At the optPBE-vdW level, B substituting for O in Ni3O4 in I41/amd (1 in 16) (remark: doubtful) shows a density of states N(E) averaged over approximately EF ± 0.4 eV of 0.500 states/eV per atom, a spin polarization ratio near the Fermi energy of 65.94 %, a total magnetization of the cell of 3 Bohr magnetons and a largest local spin magnetic moment μ_spin of 1.264 Bohr magnetons. At the r²SCAN level, V_Ga (q = 0) in orthorhombic Sc5Ga2Te in Fmmm (periodic cell with 32 atoms) shows a density of states N(E) averaged over approximately EF ± 0.4 eV of 1.074 states/eV per atom. At the HSE06 level, Pt_Co (next to 4 Co, 4 Ru and 4 Ta) in tetragonal Ta2Ru3Co3 in P4mm (1 out of 12) shows a density of states N(E) averaged over approximately EF ± 0.4 eV of 0.572 states/eV per atom. At the HSE03+SOC level, LaScAl4 in C2/m shows a density of states N(E) averaged over approximately EF ± 0.4 eV of 0.487 states/eV per atom. At the TM level, a neutral B interstitial in Sc2HfIr9 in P4/mmm (24-atom cell) shows a density of states N(E) averaged over approximately EF ± 0.4 eV of 0.740 states/eV per atom. According to optB88-vdW, Nb substituting for Hf (8-fold site) in Hf5Sn3 in P63/mcm (1 in 20) has a density of states N(E) averaged over approximately EF ± 0.4 eV of 0.609 states/eV per atom. According to HSE06, Ru_Rh in trigonal MnRhP in P31m (1 out of 9) has a density of states N(E) averaged over approximately EF ± 0.4 eV of 0.346 states/eV per atom, a spin polarization ratio near the Fermi energy of -16.66 %, a total magnetization of the cell of 31.64 Bohr magnetons and a largest local spin magnetic moment μ_spin of 3.975 Bohr magnetons. According to r2SCAN+SOC, C_N (next to 3 Hf and 3 Mo) in trigonal HfZr2MoN4 in P3m1 (1 out of 16) has a density of states N(E) averaged over approximately EF ± 0.4 eV of 0.475 states/eV per atom. At the TM level, MoReS4 in Pc shows a density of states N(E) averaged over approximately EF ± 0.4 eV of 0.484 states/eV per atom. At the r2SCAN+SOC level, Pt substituting for Pd (12-fold site) in La3Pd5Si in C2/m (1 in 20) shows a density of states N(E) averaged over approximately EF ± 0.4 eV of 0.484 states/eV per atom. According to HSE06, Cd substituting for Zn (next to 4 Hf, 4 Y and 3 Zn) in Y2Hf3Zn2 in R3m (1 in 8) has a density of states N(E) averaged over approximately EF ± 0.4 eV of 0.538 states/eV per atom. At the HISS level, Zn_Ni (q = 0) in tetragonal ZnNi2Se4 in I4_1/amd (periodic cell with 28 atoms) shows a density of states N(E) averaged over approximately EF ± 0.4 eV of 0.389 states/eV per atom. At the PBEsol level, Nb_Zr (q = 0) in tetragonal Zr2NbPt9 in P4/mmm (periodic cell with 24 atoms) shows a density of states N(E) averaged over approximately EF ± 0.4 eV of 0.810 states/eV per atom. At the PBEsol level, monoclinic ordered TiTa0.5Nb0.5O4 in Cm shows a density of states N(E) averaged over approximately EF ± 0.4 eV of 0.525 states/eV per atom. At the HSE12s level, Cu3Au-type TaIr3 shows a density of states N(E) averaged over approximately EF ± 0.4 eV of 0.220 states/eV per atom. According to HISS, Ti3Ni4 in R-3 has a density of states N(E) averaged over approximately EF ± 0.4 eV of 0.448 states/eV per atom.